Simulation summary

r2SCAN meta-GGA predicts that YbNi2Si2 in I4/mmm, #139 (+1.5% (100) biaxial strain) has an energy relative to the unstrained cell of 4.650 meV/atom and a mean in-plane stress, positive in tension of 3.405 GPa.
MACE-MPA-0 (machine-learned potential) gives NiSi2 in Fm-3m (+2% biaxial strain in the (001) plane) an energy relative to the unstrained cell of 6.021 meV/atom and a mean in-plane stress, positive in tension of 3.535 GPa.
GGA-PBEsol gives GaAl3N4 in Cm, #8 (-1% (001) biaxial strain) an energy relative to the unstrained cell of 2.771 meV/atom and a mean in-plane stress, positive in tension of -3.934 GPa.
r2SCAN meta-GGA predicts that scheelite-type BaMoO4 (+0.8% [100] uniaxial strain) has an energy relative to the unstrained cell of 0.171 meV/atom and a uniaxial stress, positive in tension of 0.412 GPa.